Calculated properties

* rock-salt magnesium monoxide, lithium substitutional on magnesium neighboring a titanium substitutional on magnesium, charge 0, spin 1/2, about Cs symmetry, nucleus: Mg with 6 O at 2.07 to 2.13 Å, 2.96 Å from the atom with the most spin, mean of 2 alike: r²SCAN on HSE06 geometries (remark: the isotropic part lacks core polarization) isotropic hyperfine constant a(²⁵Mg) -0.58 MHz, b(²⁵Mg) = (A∥ − a)/2 -0.15 MHz